Calculated properties

Task: estimate the r²SCAN+U result for orthorhombic MnFeO(BO3) [No. 62].
Answer: energy of formation -2.2 eV/atom

Task: estimate the DFT-PBEsol result for hexagonal HfIrGe [No. 189].
Answer: density 15.20 g/cm³ and states at Fermi level 0.62 per eV per atom

Q: What does HSEsol give for orthorhombic TlAlI4 [No. 31]?
A: The volume is 44 Å³/atom.

Q: What does r²SCAN+rVV10 give for hexagonal NiCN2 [No. 194]?
A: The largest altermagnetic splitting is 0.33 eV, the mean altermagnetic splitting is 0.049 eV and the lead of the best altermagnetic order over the best other is 8.1 meV per magnetic atom.

Task: estimate the DFT-HSE06 result for monoclinic Cs2CdGeI6 [No. 6].
Answer: calculated band gap 1.1 eV

Task: estimate the DFT-HSE06 result for trigonal Cs3Sb3O8 [No. 164].
Answer: calculated least direct gap 2.94 eV

Task: estimate the r²SCAN+D4 result for monoclinic PNH3Br3 [No. 12].
Answer: volume 20 Å³/atom

Task: estimate the DFT-r2SCAN result for hexagonal LiB [No. 191].
Answer: energy of formation -0.2 eV/atom